Simulation summary

1. O vacancy near the interface of SiO2 on Si3N4 (model 2), layer: amorphous SiO$_{2}$, distance from interface 1: 0.6 Å, bonded atoms: 2 Si: HSE06 hybrid DFT (remark: one site in one model; shallow levels aren't counted) equilibrium charge state for E$_{F}$ = E$_{VBM}$ of a-Si$_{3}$N$_{4}$ 2 e, stable defect charge for the Fermi level at the bottom of the conduction band of amorphous Si$_{3}$N$_{4}$ -1 e